[TPSS] AgNbSe3 in Cmcm, orthorhombic (remark: doubtful: it includes the strain energy of another functional's geometry): E_form = -0.56 eV per atom
[HISS] Sc2CoIn in P4/mmm: mean atomic volume = 19.5 A^3/atom
[r²SCAN] Ca2Zn2Sb2O in P63/mmc, hexagonal: mean atomic volume = 22.3 A^3/atom
[r²SCAN] MgZnSnO4 in Imma, orthorhombic: ⟨ε∞⟩ = 3.659, orientationally averaged refractive index in the long-wavelength limit = 1.913
[r²SCAN] LiAgAsCl6 in C2, monoclinic (remark: doubtful: the average over energy may be far from the value at the Fermi level itself, and can even change the other way): electronic density of states near the Fermi level (within about 0.2 eV) = 0.444 states/eV per atom
[N12-SX] La4N2Se3 in C2/c, monoclinic: calculated lowest direct band-gap energy E_dir = 2.482 eV
[SCAN] nickel diphosphide in Pnnm, orthorhombic: electronic density of states near the Fermi level (within about 0.2 eV) = 0.195 states/eV per atom
[optB88-vdW] Au3Ag3Al2 in P-62m, hexagonal: electronic density of states near the Fermi level (within about 0.2 eV) = 0.232 states/eV per atom
[GGA-PBEsol] Al2AgCu5 in P4/mmm, tetragonal: electronic density of states near the Fermi level (within about 0.2 eV) = 0.303 states/eV per atom, G_VRH = 43.45 GPa, Hill Young's modulus EH = 118.5 GPa, second-order elastic constant C11 = 175.3 GPa, second-order elastic constant C12 = 122.7 GPa, second-order elastic constant C13 = 138.1 GPa
[LDA] RbAuSeSO8 in P1, triclinic: energy relative to the composition-weighted average of RbAuS2O8 and RbAuSe2O8 in their P-1 forms = 2.078 meV atom⁻¹
[r²SCAN] MnPbAl2 in I4/mmm, tetragonal: net spin moment = 0.94 μ_B/atom
[PET-MAD-S 1.6+D3(BJ) (machine-learned potential)] MgCd2Hg3Te6 in P3m1, trigonal: E_form = -0.45 eV per atom
[r²SCAN] Sc6Li2CdGa3 in Immm: mean atomic volume = 19.5 A^3/atom
[r²SCAN] ZrAuAg in I4mm, tetragonal: ρ = 11.69 g/cm^3, average nearest-neighbor distance = 2.891 Å, cell parameter a = 3.564 Å, lattice parameter c = 8.865 Å, average nearest-neighbor distance at the 10-coordinate Au site = 2.921 Å
[r²SCAN] B2AlP2As in I-4m2, tetragonal: mean atomic volume = 15.1 A^3/atom
[LDA] Ba4FeCoO6 in C2/m, monoclinic (remark: doubtful: it includes the strain energy of another functional's geometry): energy relative to the composition-weighted average of Ba2FeO3 and Ba2CoO3 in their Immm forms = -15.77 meV atom⁻¹